Computed values

Crystal & Functional & Result \\
\hline
Ge/In$_{0.1875}$Ga$_{0.8125}$P heterojunction, coherently strained to (110)-oriented Ge & HSE06+SOC & hole barrier from the first layer into the second 0.929 eV; calculated first layer's gap 0.716 eV; calculated second layer's gap 1.915 eV \\
AgTa$_{0.25}$Nb$_{0.75}$O$_3$/KTa$_{0.5}$Nb$_{0.5}$O$_3$ heterojunction, coherently strained to (001)-oriented KTa$_{0.5}$Nb$_{0.5}$O$_3$ & a dielectric-dependent hybrid+SOC & hole barrier from the first layer into the second 0.683 eV; calculated first layer's gap 2.385 eV; calculated second layer's gap 3.288 eV \\
TiO$_2$(101) (rutile type) with an In(101) overlayer & r2SCAN+rVV10 with HSE06 band edges & electron barrier 0.33 eV \\
Cu$_2$CdGeSe$_4$(001) [I$\bar{4}$2m]/SnO(001) [P4/nmm] interface & r2SCAN+rVV10 with HSE06 band edges & valence offset (film less substrate) -0.23 eV; conduction offset (film less substrate) 0.35 eV \\